First-principles data

1. ScAl2B5N8 (#156): r2SCAN+D3(BJ)-ATM computed E_g 0.00 eV
2. CdHgSTe (P3m1), +0.5% biaxial strain in the (11-20) plane: r²SCAN computed E_g 0.00 eV